1. the reaction Hf(CH3O)(MeCp)2(CH3)* → Hf(CH3O)(MeCp)2* + CH3* on Hf/N-terminated HfN(100): r2SCAN+rVV10//rev-vdW-DF2 (remark: this method puts whole depositions too far uphill) reaction energy (each species adsorbed separately) -0.28 eV
2. gas-phase oxidative addition WCp2 + H2O → WHCp2(OH): transition-state theory with Eckart tunneling on PW6B95-D3(BJ)//ωB97X-D3(BJ) (remark: the same calculation in ωB97M-V missed its lab check on rates; needs a change of spin, so may be far slower; another path, which needs no crossing of spins, may set the rate; may be far slower at low pressure; strong spin-orbit coupling is left out) log10 of the rate constant in cm³ molecule⁻¹ s⁻¹ (100 °C, singlet path, high-pressure limit) -16.0, log10 of the rate constant in cm³ molecule⁻¹ s⁻¹ (200 °C, singlet path, high-pressure limit) -15.5, log10 of the rate constant in cm³ molecule⁻¹ s⁻¹ (300 °C, singlet path, high-pressure limit) -15.1, log10 of the rate constant in cm³ molecule⁻¹ s⁻¹ (400 °C, singlet path, high-pressure limit) -14.8
3. reaction Ru(cymene)(tmm)* → Ru(CH2C(CH)CH2)(cymene)* + H* on Ru(0001) precovered with 1.9 tmm per nm², 1.59 nm² cell, cymene: p-cymene, tmm: trimethylenemethane: harmonic transition-state theory on optB88-vdW//rev-vdW-DF2 (remark: the same calculation in rev-vdW-DF2 missed its lab check on clean surfaces' barriers; the barrier may be too low, as DFT didn't follow the whole path; may be too fast, as any rise to the separated fragments isn't counted) log10 of the forward rate constant in s⁻¹ (200 °C) 6.9, log10 of the forward rate constant in s⁻¹ (300 °C) 7.7, log10 of the forward rate constant in s⁻¹ (400 °C) 8.3
4. GaN, substitutional tungsten on the gallium site, charge +1, spin 1, about C3v symmetry, nucleus: N with 3 Ga at 1.98 Å and 1 W at 2.03 Å, 2.03 Å from the atom with the most spin: r2SCAN on HSE06 geometries (remark: in a test radical the isotropic part was over 25% off the all-electron value) isotropic ¹⁴N hyperfine coupling a 0.06 MHz, axial ¹⁴N hyperfine coupling b (A∥ = a + 2b) -0.95 MHz
5. Ta(110) slab, initially bare, with O surface coverage of 19.6 atoms per square nanometre, removal of one surface atom as TaO2(g), A = 0.92 nm² per surface cell: rev-vdW-DF2//r2SCAN+rVV10 (remark: not checked against measurements; a rebuilt layer, which a real surface needn't reach; an upper bound) removal energy (at the easiest site found, with any ligands taken from the surface) 9.29 eV
6. Ni(CH2CHCH) adsorbed at 8.6 SiCl nm⁻² precoverage on the Ni-terminated δ-Ni2Si(100) surface (axes b<a<c), lateral cell area: 1.05 nm²: rev-vdW-DF2 (remark: the layer rearranges into a higher form than its reference, and a lower one may exist; the layer has a lower arrangement that the search missed) longest C-C bond length within the adsorbate 1.43 Å
7. ordered Hf0.5Zr0.5O2 (Pc), substitutional tantalum on the hafnium site, total magnetization (μB): 1 for q = -2, 0 for q = -3: DD-r2SCAN (remark: one charge is never the lowest (negative U); a lower electronic state was found; the host also self-traps holes; such values missed their lab check) vertical emission energy if radiative (hole capture at charge -3) 4.37 eV
8. OH-terminated m-HfO2(-111) (terminal OH: 2.3 nm⁻², bridging OH: 2.3 nm⁻²), Br atom (bonded to Br, and to Hf of the surface) of intact adsorbed Br2, adsorbed at an areal density of 0.76/nm²: r2SCAN ΔSCF on r2SCAN+rVV10 geometries (remark: its lab check passed, but had no case like this; less sure, as electrons probably drifted into a level that the hole pulls down) core-level Br 3d5/2 binding energy (from the vacuum level of the adsorbate-free surface, calibrated to one measured line) 75.47 eV
9. low quartz (SiO2), sodium–aluminum defect pair (Na(i)–Al(Si)), charge 0, atom: Na with 6 O at 2.16 to 2.65 Å, part of the defect: PBEsol ΔSCF on r2SCAN geometries (remark: such values missed their lab check, which had only other elements) core-level Na 1s binding-energy shift (relative to interstitial Na at charge +1) -1.19 eV
10. a-InGaZnO (In:Ga:Zn = 3:1:2), O atom (neighbours Ga at 1.81 Å (which has 4 O), In at 2.07 Å (6 O), In at 2.14 Å (6 O)), sample 6, generated by quenching, no defect introduced, smeared by 1 eV, energy axis anchored to the peak position measured for ZnO: r2SCAN with half a core hole (remark: not checked against measurements; a learned potential made the glass) peak cross-section of the O K-edge absorption (1st of 2 peaks) 1.04 Mb, peak cross-section of the O K-edge absorption (2nd of 2 peaks) 0.97 Mb
11. tetragonal ordered Ga0.5Al0.5Sb (P-4m2), substitutional potassium on the aluminum site, ordered phase of the alloy: HSE06 (remark: spin-orbit coupling matters here, and is left out; may be too deep) transition level above valence band (0/-1) 0.32 eV, transition level below conduction band (0/-1) 0.77 eV, transition level above valence band (-1/-2) 0.58 eV, transition level below conduction band (-1/-2) 0.51 eV
12. reaction Si3H8* → SiH3SiH2SiH2* + H* on Si-terminated IrSi(011) (axes b < a < c) precovered with 2.5 CH2CHCH2 per nm², lateral cell area: 1.57 nm²: optB88-vdW//rev-vdW-DF2 (remark: the same calculation in rev-vdW-DF2 missed its lab check on clean surfaces' barriers; the layer rearranges into a higher form than its reference, and a lower one may exist; an adsorbate has partly split; an adsorbed state may be short-lived; the saddle has no imaginary mode on a rigid slab; the saddle is mainly another motion than the bond's breaking) reverse activation barrier from the separately adsorbed products 1.67 eV
13. gaseous Pt(CH3CH2O)(MeCp)(CH3)2: ωB97X-D3(BJ) dipole moment 3.26 D
14. H_O in a-InGeO (In:Ge = 5:1), average of 3 sites, each surrounded by 2 In + 1 Ge: HSE06 (remark: a learned potential made the glass; not checked against measurements; the RPA puts such levels lower in energy; some of its traps are shallow in r2SCAN, and may ionise in a larger cell) transition level below conduction band (+1/-1) -0.74 eV, transition level below conduction band (+1/-1, after any downhill hop at each charge) -1.05 eV
15. 4H-SiC, nitrogen–titanium defect pair (N(i)–Ti(Si)), 4H polytype, charge 0, spin 1/2, on the quasi-cubic site of Si, about Cs symmetry, nucleus: N with 1 C at 1.34 Å, 1 Si at 1.67 Å and 1 Ti at 1.92 Å, part of the defect and with the most spin: r2SCAN on HSE06 geometries (remark: in a test radical the isotropic part was over 25% off the all-electron value) isotropic ¹⁴N hyperfine coupling a 32.7 MHz, axial ¹⁴N hyperfine coupling b (A∥ = a + 2b) 26.3 MHz
16. ZrSiO4 (I41/amd), interstitial F: HSE06 (remark: the guest may have taken a host atom's site) distance from the F atom to its nearest neighbour, Si (charge +1) 1.62 Å
17. a-InGaZnO (In:Ga:Zn = 10:1:1), O atom (bonded to 3 In and 1 Zn; 3.65 Å from the defect) at an O vacancy holding two H (charge +2; as one H on metal and a hydroxyl; the missing O was bonded to 2 In and 1 Ga; nearest metals Ga at 1.8 Å, In at 2.0 Å, In at 2.3 Å, In at 3.2 Å and In at 3.5 Å): HSE06 on r2SCAN geometries (remark: such values missed their lab check; a learned potential made the glass) quadrupole coupling C_Q of ¹⁷O -3.43 MHz
18. the reaction CH2CHCH* → CHCHCH* + H* on Al/Cu-terminated η2-CuAl(001) (axes b < c < a): optB88-vdW//rev-vdW-DF2 (remark: the same calculation in rev-vdW-DF2 missed its lab check) activation barrier from the adsorbed reactant 1.13 eV
19. transfer of one hydrogen atom from CH3OH* to the surface, leaving CH3O*, on Ir(111) initially covered with 1.9 EtCp groups/nm², lateral cell area: 1.61 nm²: r2SCAN+rVV10//rev-vdW-DF2 (remark: not checked against measurements) reaction energy (each species adsorbed separately) 0.07 eV
20. ZnO, vacancy–copper defect pair (V(O)–Cu(Zn)), total magnetization (μB): 0 for q = +1, 1 for q = 0: HISS (remark: a lower electronic state was found; one charge is never the lowest (negative U); one vibration describes it poorly; the carrier changes its orbital on the way; from an extrapolated curve; such barriers missed their lab check, and real ones can be far lower) classical capture barrier from the configuration-coordinate curves (electron capture at charge +1) 0.60 eV, Marcus capture barrier (electron capture at charge +1) 0.54 eV, Marcus capture barrier (hole capture at charge 0) 0.00 eV
21. a-In-Zn-O (cation ratio In:Zn = 1:5), Zn atom (bonded to 4 O; 2.42 Å from the defect) at interstitial H (charge -1; as a hydroxyl; nearest metals Zn at 2.2 Å, Zn at 2.3 Å, Zn at 2.4 Å, Zn at 2.4 Å and Zn at 2.5 Å): HSE06 on r2SCAN geometries (remark: such values missed their lab check; a learned potential made the glass; metals trap two of the electrons, and in HSE06 such forms are almost never as stable as charge +1; includes a lasting rearrangement of the glass; the sign means little, as η is near 1) quadrupole coupling C_Q of ⁶⁷Zn 9.3 MHz
22. single indium atom substituted into the molybdenum lattice 5.2 Å beneath the (111) face: RPBE on rescaled rev-vdW-DF2 geometries (remark: the same calculation in rev-vdW-DF2 missed its lab check on pure metals) substitution energy (In taken from gaseous InH3 minus 3/2 H2, Mo returned to solid Mo) -0.15 eV
23. a-In-Ga-O (cation ratio In:Ga = 1:5), O atom (bonded to 1 In and 3 Ga at 1.98 to 2.28 Å), quenched, defect-free, sample ID 7: r2SCAN with semicore states (remark: such values missed their lab check; a learned potential made the glass) quadrupole coupling C_Q of ¹⁷O -2.39 MHz
24. CdI2-type HfS2, substitutional gold on the hafnium site, atoms exchanged with reservoirs of the pure elements: rev-vdW-DF2 with HSE06 band edges (remark: not checked against measurements) formation energy with Fermi level in mid gap 6.13 eV, most stable charge with Fermi level in mid gap -1 e